DFT results

RuCoV2 (space group Fm-3m, no. 225) by DFT-LDA => cell volume per atom 12.1 Å³ per atom